First-principles data

[r2SCAN] LaCu2 on top of SiGe (001): interface energy per unit area = -1.40 J/m²
[r2SCAN with HSE06 band edges] largely disordered PbTi/a-ZrO2 interface, interfacial oxygen 2 nm⁻² (remark: a learned potential made the glass; doubtful): Schottky barrier height for holes = 4.078 eV
[r2SCAN+rVV10] film of InGaN2 (010) [wurtzite (10-10)] on SiO2 (110) (I-42d): shortest interfacial contact distance = 1.73 angstrom
[r2SCAN+rVV10] I4/mmm Sm2O2Te(102) on P4/nmm NdSF(001): work of separation per unit area = 0.92 J/m², shortest interfacial contact distance = 2.40 angstrom, interface dipole potential = -1.36 eV
[r2SCAN] YB2 on top of AlP (001): interface energy per unit area = 0.55 J/m²
[r2SCAN+rVV10] film of Ta2O5 (111) on Ni (110) (remark: an idealized interface; this method failed its lab check): static (relaxed-ion) inverse interfacial capacitance = -0.9 m²/F, ΔEOT (relaxed ions) = -0.3 angstrom
[r2SCAN+rVV10] film of Y2O3 (110) on RuAl (110) (remark: this method missed its lab check): normal component of the film's electronic dielectric tensor = 3.78
[r2SCAN+rVV10] Pmn21 Cu2MgSiSe4(010) on C2/m BiS2(10-1): work of separation per unit area = 0.60 J/m², shortest interfacial contact distance = 2.24 angstrom, interface dipole potential = 0.03 eV
[r2SCAN] Bi on GaN(10-10): interface energy per unit area = 1.61 J/m²
[r2SCAN+rVV10 with HSE06 band edges] WB (001)/LiRhO2 (0001) contact (remark: this method failed a lab check: a barrier's change between two metals on one substrate): Schottky barrier height for electrons = 2.22 eV, Schottky barrier height for holes = 1.16 eV
[r2SCAN+rVV10] Fm-3m Cu(111) on R-3m KLaTe2(0001): shortest interfacial contact distance = 3.10 angstrom, interface dipole potential = 2.12 eV
[r2SCAN+rVV10] Mo (110) coating on Ta-terminated TaN (0001) (ε-TaN type): interface separation energy = 5.88 J/m², adhesion energy W_ad (capped at twice the metal's surface energy) = 5.88 J/m², Young–Dupré contact angle = 42 deg, interfacial distance = 2.24 angstrom
[r2SCAN with HSE06 band edges] RhSb on top of AlAs (110) (remark: this method failed its lab check): Schottky barrier height for electrons = 0.97 eV, Schottky barrier height for holes = 1.02 eV
[r2SCAN+rVV10] film of CuMnAs (001) on cubic CdS (100): shortest interfacial contact distance = 2.32 angstrom, interface dipole potential = -1.75 eV
[HSE06] NiSi(001)/Si(001) interface with Se substituted for Si, 1.12×10¹⁴ per cm² (remark: a nearly equal site gives another shift; the contact is strongly strained; an idealized interface; the same calculation in r2SCAN failed its lab check): relative energy when substituting for Si in the bulk-like region of Si (main interface site = 0) = 2.13 eV, site energy when replacing a host atom in the third silicon atomic layer, with the main interface site taken as zero = 0.36 eV, relative energy (Si site in the 2nd Si atomic layer vs. main interface site) = 0.05 eV, relative energy E_rel on a lattice site in the 1st atomic plane of Si (main interface site taken as zero) = 0.00 eV, ΔE (substituting for Si in bulk NiSi, relative to the main interface site) = 1.88 eV
[r2SCAN+rVV10 with HSE06 band edges] VRh3 (100)/CuInTe2 (001) contact (remark: this method failed a lab check: a barrier's change between two metals on one substrate): Schottky barrier height for electrons = 0.61 eV, Schottky barrier height for holes = 0.22 eV